First-principles data

| Crystal | Space group | System | Method | Remark | eQV_zz/h at the ¹⁷O nucleus [MHz] | Local spin population from Voronoi analysis [electrons] |
|---|---|---|---|---|---|---|
| quartz (SiO2) | P3221 | (Zr_{Si} + Hf_{Si}) complex, charge -1, spin 1/2, about C1 symmetry, nucleus: O with 1 Si at 1.58 Å and 1 Hf at 1.95 Å, 3.7 Å from the atom with the most spin | r2SCAN on HSE06 geometries | a lower, rearranged state exists | -2.79 | 0.061 |
| baddeleyite-type HfO2 | - | (Ti_{Hf} + Lu_{Hf}) complex, charge +1, spin 1, about C1 symmetry, nucleus: O with 2 Hf at 2.13 to 2.21 Å and 1 Lu at 2.30 Å, 5.09 Å from the atom with the most spin | r2SCAN on HSE06 geometries | - | -11.1 | 0.650 |